Simulation summary

Q: What does PBEsol give for WTi5ZrN7 [R3m]?
A: The volume is 10 Å³ per atom.

Q: What does HSE06 give for ordered CuGa₂S₃I₀.₅Br₀.₅ [P1] (at a pressure of 4.5 GPa)?
A: The volume is 21 Å³ per atom.

Task: estimate the revTPSS result for CuZr [Cm].
Answer: density of states within about 0.2 eV of the Fermi level 0.971 states/eV per atom

Q: What does r²SCAN give for fcc Ir [Fm-3m] (-3% biaxial strain in the (110) plane)?
A: The density is 23.24 g/cm³, the mean distance to the nearest neighbour is 2.642 Å, the shortest distance from Ir to its first shell of neighbours is 2.642 Å, the longest distance from Ir to its first shell of neighbours is 2.782 Å and the strain normal to the (110) plane is 2.121 %.
When unstrained Ir (Fm-3m) is measured, the density is 22.55 g/cm³ (299 K, X-ray).